GGA-PBEsol run on Ti2CoAl3 [P4mm] finished: lowest optical-branch frequency at the BZ center (negative for an imaginary mode) = 119.4 cm-1
GGA-PBE run on hexagonal PtSrAs [P63/mmc, hexagonal], Ga_As defect, 1 in every 8 substituted (remark: doubtful) finished: substitution energy E_sub = 0.73 eV
GGA-PBE run on Au [Im-3m], (111) surface, 16.2 Å film finished: surface energy per unit area = 0.89 J m⁻²; vs expt.: Au (Fm-3m): mean surface energy 1.41 J/m² (near melting point)
PBE+D3(BJ) run on tetragonal Sn2Cu2La [P4/nmm, tetragonal] (remark: doubtful) finished: D(E) averaged from about 0.2 eV below to about 0.2 eV above E_F = 0.318 states/eV per atom